First-principles data

- BaPdCuSi (R3m), (11-20) surface, 8.4 Å film: DFT-r2SCAN density of states N(E) averaged over approximately EF ± 0.2 eV 0.587 states/eV per atom
- HfZr₅GaSb₂ (Amm2): rSCAN (remark: doubtful: it includes the strain energy of another functional's geometry) mixing energy relative to Hf₆GaSb₂ and Zr₆GaSb₂ in the P-62m structure -15.97 meV/atom
- Sn₂GeSi₉ (Pmm2), neutral silicon-on-germanium antisite, 48-atom simulation cell, with respect to the elemental phases: DFT-PBEsol energy of formation -0.01 eV
- TiTaB₃ (Cmcm), (001) slab, 9.2 Å slab: HSE03 density of states N(E) averaged over approximately EF ± 0.2 eV 0.275 states/eV per atom
- Co (P6/mmm), (0001) surface, 5.6 Å film: DFT-HSE06 (remark: doubtful: the cells may be in different spin or electronic states, so their differences needn't come from the stated change) density of states N(E) averaged over approximately EF ± 0.2 eV 0.255 states/eV per atom, spin polarization near EF -24.94 %, highest spin moment of any atom 2.147 μ_B
- FeRh₄ (I4/mmm), substitutional nickel impurity at the iron site, 1/5 substitution: DFT-r2SCAN (remark: not the ground state) lattice constant a 2.701 Å, c 18.46 Å, average bond length at the dopant site (12 nearest neighbors) 2.609 Å, relative change in mean atomic volume -0.423 %
- Hf4FeSi (P4/mcc), (110) surface, 9.0 Å film: r²SCAN+rVV10 E_vac − EF 3.35 eV
- Nb2VWC3 (R3m), (11-20) surface, 4.6 Å film: DFT-PBEsol density of states N(E) averaged over approximately EF ± 0.2 eV 0.777 states/eV per atom
- Zr3HfO8 (Pmm2): DFT-PBEsol lattice constant a 3.579 Å, lattice constant b 7.155 Å, c 5.165 Å
- Rb6Zn3PTe5 (P-1), far pair: DFT (LDA) total spin moment per cell 2 μ_B, highest spin moment of any atom 0.748 μ_B
- 1T-VS2 (P-3m1), In substituting for V, 1 in 9: r²SCAN+D3(BJ) density of states N(E) averaged over approximately EF ± 0.4 eV 0.450 states/eV per atom, spin polarization near EF 75.82 %, total spin moment per cell 7.015 μ_B, highest spin moment of any atom 1.294 μ_B
- MgHfAl₂ (P4/mmm): DFT-r2SCAN density of states N(E) averaged over approximately EF ± 0.4 eV 0.311 states/eV per atom
- corundum-type V₂O₃ (R-3c), (10-11) slab, 4.0 Å slab: HISS (remark: doubtful: it includes the strain energy of another functional's geometry) surface energy γ 2.44 J m⁻²
- WSiO₄ (I4₁md): r²SCAN+rVV10 computed band gap 0.77 eV
- Nb₂W₂STe₇ (P3m1), neutral tellurium interstitial, supercell of 36 atoms: r²SCAN+SOC (remark: doubtful: the cell, or its vacuum, may be too small for this result) density of states N(E) averaged over approximately EF ± 0.4 eV 0.427 states/eV per atom
- Y₄ScAu₅ (P4/mmm): DFT-HSE06 computed band gap 0.00 eV
- cassiterite (SnO₂), substitutional selenium impurity at the tin site, 1/8 substitution: DFT-HSE06 computed widest gap in the density of states around EF 2.775 eV, computed electronic gap between occupied and empty levels 2.775 eV [measured: undoped SnO2 (rutile, P42/mnm): band gap 3.7 eV]
- V2Ru3Fe3 (R3m), Cr substituting for V (14-fold site), 1 in 8: DFT-PBEsol (remark: doubtful) lattice constant a 4.130 Å, c 20.26 Å, average bond length at the dopant site (14 nearest neighbors) 2.677 Å, relative change in mean atomic volume -0.388 %
- HfPtSi (P2₁/m): HISS density of states N(E) averaged over approximately EF ± 0.4 eV 0.165 states/eV per atom
- Ru₄Ir₄Co (I4/mmm): PET-OMat-S (machine-learned potential) bulk modulus B0 297 GPa
- Sc2HfIr2 (P-3m1), (11-20) surface, 8.9 Å film: DFT (LDA) E_vac − EF 4.01 eV
- FeNiAs (P-62m): HSEsol (remark: not the ground state) density of states N(E) averaged over approximately EF ± 0.4 eV 0.254 states/eV per atom, spin polarization near EF 22.68 %, highest spin moment of any atom 3.055 μ_B
- WSnS₄ (Cm), isolated sheet, 3-layer-thick film: rMS-RPBEl E_vac − EF 5.77 eV
- Ta₂WN₃ (P3), neutral nitrogen vacancy defect, 36-atom simulation cell, with respect to the elemental phases: PET-OMat-S (machine-learned potential) energy of formation 1.78 eV
- CsHSe (P21/m), (110) surface, 10.8 Å film: DFT (LDA) valence band maximum below the vacuum level 4.46 eV
- RhCoCu₂Al₆ (P3m1), (11-20) slab, 6.1 Å slab: DFT-HSE06 density of states N(E) averaged over approximately EF ± 0.2 eV 0.450 states/eV per atom
- tetragonal GeP (I4mm), (110) slab, 10.0 Å slab: r²SCAN+D3(BJ) surface energy γ 0.80 J m⁻²
- InSn₃Bi (P2₁/m), (010) slab, 6.0 Å slab: DFT-PBEsol E_vac − EF 3.93 eV
- LaPdMnGe2 (I-4m2), (100) surface, 4.2 Å film: DFT-r2SCAN (remark: doubtful: it includes the strain energy of another functional's geometry) surface energy γ 1.40 J m⁻²
- InGa₃AlSb₅ (Cm): DFT-HSE06 lattice constant a 22.87 Å, lattice constant b 4.403 Å, c 6.226 Å, mass density 5.283 g/cm³, mean distance to the closest neighbouring atom 2.675 Å, cell angle beta (conventional cell) 105.8 deg
- PdS (P-3m1), substitutional phosphorus impurity at the sulfur site, +2% biaxial strain in the (0001) plane, 1/18 doping: DFT-PBEsol lattice constant a 3.658 Å, c 5.539 Å, average bond length at the dopant site (6 nearest neighbors) 2.333 Å, relative change in mean atomic volume 0.075 %
- La₂AgGa₂ (C2/m), neutral gallium-on-silver antisite, supercell of 30 atoms: DFT-r2SCAN density of states N(E) averaged over approximately EF ± 0.4 eV 0.715 states/eV per atom